Calculations on In2GaAlSb2P2 [P1, no. 1] with PBEsol+D3(BJ) yield a directionally averaged hole effective mass (harmonic mean) of 0.099 m₀.
Calculations on Pb5C4Ge [Cm] with DFT (r2SCAN) yield a mean first-shell distance at the Pb site of 2.330 Å.
Calculations on Pd4Se [P-421c] with r²SCAN+SOC yield a D(E) averaged from about 0.2 eV below to about 0.2 eV above E_F of 0.464 states/eV per atom.
With hybrid DFT (HSE06), we obtain for NiGaO3 [P63/mmc, no. 194] (+1% biaxial strain in (11-20), no Poisson relaxation) a magnetic moment of 0.2 μ_B/atom.
With DFT (r2SCAN), we obtain for Mg3CuGa3Ge2 [P-62m, no. 189] a D(E) averaged from about 0.2 eV below to about 0.2 eV above E_F of 0.255 states/eV per atom.
Calculations on Cd2Mg2S3Se [Pmm2, no. 25] (under 2 GPa) with DFT (PBEsol) (remark: without LO-TO splitting) yield an ω_max(Γ) of 376 cm⁻¹.
With DFT (PBEsol), we obtain for Pb5SSe3Te [I4mm, no. 107] (under uniaxial strain of -1.5% in the [001] direction) a mean atomic volume of 29 Å^3/atom.
With DFT (r2SCAN), we obtain for Sn4PbTe5 [I4, no. 79] a mean atomic volume of 33 Å^3/atom.